ZnO (Pbca) | HSE06 hybrid DFT | computed band gap Eg: 2.53 eV; vs experiment: ZnO (adamantine, P63mc): band gap = 3.3 eV (300 K)
TaRhCu2 (I-4m2) | r2SCAN+SOC | density of electronic states g(E) within roughly 0.4 eV on either side of the Fermi level: 0.553 states/eV per atom
Ta2V3Cu (R-3m) | PET-OMAD-S (machine-learned potential) | volume: 14.2 Å³ per atom
K2Ti2O5 (C2/m) | BEEF-vdW | computed maximum gap around the Fermi energy: 3.373 eV | computed occupied-unoccupied gap: 3.373 eV
Sr5Ca2 (C2/c) | WC (remark: doubtful: it includes the strain energy of another functional's geometry) | E_f: 0.03 eV atom⁻¹
zinc-blende BeTe, Sn_Te center, 1 out of 27 | r2SCAN+D3(BJ)-ATM | total spin moment per cell: 2 Bohr magnetons | largest atomic spin magnetic moment: 0.330 Bohr magnetons
ScNiPt4 (Cmmm) | r2SCAN meta-GGA | volume: 16.4 Å³ per atom
Ag2GaAl6 (C2/m), N_i[0] center, supercell of 27 atoms | r2SCAN meta-GGA | density of electronic states g(E) within roughly 0.4 eV on either side of the Fermi level: 0.351 states/eV per atom
Sn8Si7C (P1), Co substituting for Si (site 7 of 7), 1 in 14 | DFT (PBEsol) | density of electronic states g(E) within roughly 0.4 eV on either side of the Fermi level: 0.251 states/eV per atom
Ag2In5Sn(010) slab (Cm), thickness t = 6.4 Å | DFT (PBEsol) | electron work function: 4.14 eV
Sr2CdO3(10-10) slab (P-3m1), thickness t = 15.4 Å | r2SCAN meta-GGA (remark: doubtful: the cells may differ in a second way, such as a distortion that only some of them made, so their differences needn't come from the stated change) | E_vac − E_CBM: 1.89 eV
Ag3ICl2Br6 (C2/m) | DFT (PBEsol) | E_f: -0.30 eV atom⁻¹
CrAuF6 (R-3), v_Cr[0] center, 32-atom cell, μi = μi(pure element) | DFT (PBEsol) | formation enthalpy: 8.16 eV
PtPdSi (Cm), v_Pt[0] center (4-fold site), 27-atom cell, μi = μi(pure element) | DFT (PBEsol) | formation enthalpy: 1.29 eV
millerite (NiS) (R3m), (11-20) surface, 9.4 Å film | DFT (PBEsol) | density of electronic states g(E) within roughly 0.2 eV on either side of the Fermi level: 0.547 states/eV per atom
Pd5Bi2 (P-1), Pd_Bi[0] center (11-fold site), supercell of 28 atoms | r2SCAN meta-GGA | density of electronic states g(E) within roughly 0.4 eV on either side of the Fermi level: 0.523 states/eV per atom
Al3B5N5P3 (P1), v_P[0] center (next to 4 B), supercell of 32 atoms | TASK | total spin moment per cell: 1.001 Bohr magnetons | largest atomic spin magnetic moment: 0.322 Bohr magnetons
Ga6NP3As2 (Pm), neutral Ga-on-P antisite (site 3 of 3), 24-atom cell, from the pure elements | r2SCAN meta-GGA (remark: doubtful) | formation enthalpy: 2.19 eV
EuAgSeF, slab model of the (101) surface, thickness: approx. 11 Å | HSE12s | magnetic moment: 1.75 μB/atom
In4PAs3(010) slab (Cm), thickness t = 6.4 Å | DFT-LDA | valence band maximum below the vacuum level: 5.14 eV
Ag2Cu2TeO6(010) slab (C2/m), thickness t = 13.2 Å | HSE06 hybrid DFT (remark: not the ground state) | surface energy σ: 0.88 J/m^2
Hf3C2O (C2/m) | v2-sregTM | density of electronic states g(E) within roughly 0.4 eV on either side of the Fermi level: 0.237 states/eV per atom
ZnS2C2O6F6 (R-3), sheet, 2 layers | rVV10 | computed direct gap Eg,dir: 5.764 eV
Hf5PtZn4 (P4/mmm) | DFT (PBEsol) | E_f: -0.36 eV atom⁻¹